Computed values

r2SCAN+rVV10 run on near-interface oxygen interstitial in a-HfO₂/ML-WSe₂, 0.2 Å into the monolayer WSe2 from interface 1, bonded to 1 Hf + 1 Se at charge 0, bonded to 3 Hf at charge -2 (remark: one site in one model; one charge is only metastable; the defect moves or rebonds away from this site; its depth differs with its charge; the same calculation in HSE06 missed its lab check) finished: defect level (0/-2) above the valence band edge of monolayer WSe₂ = -0.41 eV, defect level (-1/-2) above the valence band edge of monolayer WSe₂ = -1.64 eV
TASK run on O vacancy near the interface of amorphous Al₂O₃ on one-layer WSe₂, 4.8 Å into the amorphous Al2O3 from interface 1, at a site bonded to 3 Al (remark: one site in one model; includes a wider rearrangement of the stack; a lower structure may be missing; the same calculation in HSE06 missed its lab check) finished: defect level (+2/0) above the valence band edge of monolayer WSe₂ = 0.94 eV